bare a-InGaZnO4, surface Zn atom (bonded to 3 O, and to O of the adsorbate; 1.5 Å below the adsorbate-free surface's top heavy atom) beside intact adsorbed AlMe2(OiPr), coverage 0.86 per nm² | PBEsol ΔSCF on r2SCAN+rVV10 geometries (remark: its lab check passed, but had no case like this; one small patch, and a learned potential made the glass) | core-level Zn 2p3/2 binding-energy shift (relative to the substrate's own line) 0.10 eV
methylated amorphous SiO2 (a model of SiOCH), with 2.8 Si-CH3 and 1.4 OH per nm², carrying the product of O-H* + Ru(EtCp)(dmpd) → O-Ru(EtCp)* + Hdmpd, reaction Ru(EtCp)* + H2 → RuH* + EtCpH, 1.45 nm² cell, gas at 10 Pa | transition-state theory on HSE06-D3(BJ)//r2SCAN+rVV10 (remark: not checked against measurements; from a constrained structure, not a true saddle; one patch of a glass that a learned potential made; the precursor's own reaction is doubtful; the slab may have a lower form; with estimated vibrations) | log10 of the rate constant of the reaction from the adsorbed state in s⁻¹ (250 °C) 5.2
the reaction Si(CH3)2(OC(CH3)(CHC(CH3)(O)))* → acac* + Si(CH3)2* on Ru(0001), acac: acetylacetonate | harmonic transition-state theory on rev-vdW-DF2 (remark: this method missed its lab check on barriers) | log10 of the forward rate constant in s⁻¹ (200 °C) 8.6 | log10 of the forward rate constant in s⁻¹ (300 °C) 9.4 | log10 of the forward rate constant in s⁻¹ (400 °C) 10.0 | log10 of the backward rate constant in s⁻¹ (300 °C, per site at unit coverages) 9.1